First-principles data

When gaseous Ni(N(CH3)2)Cl is calculated with ωB97X-D3(BJ), the dipole moment is 5.41 D.
When gaseous Nb2Sr(dmae)2(C2H6O)2(OEt)10 (C2H6O has SMILES CCO) (from the crystal with space group Pbcn, 4 formula units per primitive cell, an ordered model of a disordered crystal) is calculated with rev-vdW-DF2, the dipole moment is 0.93 D, the mean Nb-O bond length is 1.990 Å, the mean Sr-O bond length is 2.596 Å, the mean Sr-N bond length is 2.815 Å and the mean bridged Nb-Sr distance is 3.782 Å.
When gaseous RhH(C2H4)(acac)Br (acac: acetylacetonate) is calculated with ωB97X-D3(BJ), the dipole moment is 6.05 D.